The point defect Na_Ca in CaMg3O4 (Cmmm) (substitution level 1/6) was studied in r2SCAN, where its computed largest energy gap near the Fermi level equals 5.078 eV and its computed E_LUMO − E_HOMO equals 0.000 eV.

Within PBEsol, the neutral point defect Co_Sn in CoPt6Sn (P4/mmm) (periodic cell with 32 atoms) is found to have a N(E) within ~0.4 eV of E_F of 1.118 states/eV per atom, a near-E_F spin polarization of -7.81 % and a max. atomic spin moment m_s of 2.171 Bohr magnetons.

A neutral Ga-on-In antisite in InGaTe3 (P1) (30-atom cell) was studied in mBEEF, where its computed largest energy gap near the Fermi level equals 0.677 eV and its computed E_LUMO − E_HOMO equals 0.677 eV.

Within r2SCAN, Si substituting for Ge in Sc3ZnAl3Ge2 (P31m) (1 in 6) is found to have a N(E) within ~0.4 eV of E_F of 0.431 states/eV per atom.

Within rVV10, Fe2Mn2Ni3 (R3m) is found to have a N(E) within ~0.4 eV of E_F of 1.619 states/eV per atom, a near-E_F spin polarization of -11.30 % and a max. atomic spin moment m_s of 2.584 Bohr magnetons.

The neutral point defect V_Zn (site 2 of 4) in ordered Cd0.5Zn0.5S0.875Te0.125 (Pm) (periodic cell with 32 atoms) was studied in r2SCAN, where its mean radial displacement of the defect's first coordination shell (positive outward) equals -0.142 Å and its largest host-atom relaxation distance equals 0.543 Å.

The neutral point defect Na_K (next to 4 As, 4 K and 3 Na) in ordered Rb0.5K1.5NaAs (P3m1) (periodic cell with 32 atoms) was studied in r2SCAN+rVV10, where its computed largest energy gap near the Fermi level equals 0.533 eV and its computed E_LUMO − E_HOMO equals 0.533 eV.

Within HSEsol, a (100) slab of AgAl2CuTe4 (I-42m) (slab thickness = 12.1 Å) is found to have a computed min. direct gap of 1.390 eV.

A (001)-cut slab of Co2Mo (~8 Å slab cut parallel to the {0001} planes of the hexagonal parent structure) was studied in vdW-DF2, where its net magnetization equals 0.19 Bohr magnetons per atom.

A (10-10) slab of AsFe3 (P6_3/mmc) (slab thickness = 8.7 Å) was studied in PET-OMat-S (machine-learned potential), where its surface energy σ equals 0.94 J/m².

A (100) slab of In2SnSrZn (I4mm) (slab thickness = 9.5 Å) was studied in r2SCAN, where its avg. NN distance r_NN equals 2.902 Å, its film thickness t from the outermost nuclear positions equals 7.615 Å and its minimum nearest-neighbour distance equals 2.674 Å.

Within r2SCAN, the point defect In_Sn in Ni2PdSn (P4/mmm) (12.5% In substitution) is found to have a lattice parameter a of 3.850 Å, a length of lattice vector c of 3.712 Å, an average distance from the dopant site to its 12 nearest neighbors of 2.702 Å and a ΔV_atom/V_atom of 0.022 %.

The neutral point defect Al_Pt (4-fold site) in Al4La2Pt3Sn (P-4m2) (30-site supercell, all Δμ = 0 relative to the elemental phases) was studied in r2SCAN+SOC (remark: doubtful: it includes the strain energy of another functional's geometry), where its formation energy equals 1.26 eV.

In4BiSb3 (I4mm) was studied in PBEsol, where its density equals 7.668 g/cm³, its avg. NN distance r_NN equals 3.022 Å, its lattice parameter a equals 6.829 Å, its length of lattice vector c equals 9.599 Å, its mean interatomic distance between bismuth and its 4 nearest neighbouring atoms equals 3.077 Å and its mean interatomic distance between antimony and its 4 nearest neighbouring atoms equals 3.016 Å.

Within PET-OMat-S (machine-learned potential), the point defect I_Cl (6-fold site) in Cl5Cs2Sc (P4/mmm) (substitution level 1/20) is found to have a substitution energy E_sub of 1.67 eV.

Within PBEsol, Ni3Zr2 (Cmce) is found to have a formation energy from the elements of -0.41 eV atom⁻¹.